Computed values

Y5GaS5 (C2/m)
functional: DFT (r2SCAN)
ε_2 at 3 eV excluding the intraband (Drude) term: 5.1
ε_2 at 5 eV excluding the intraband (Drude) term: 6.0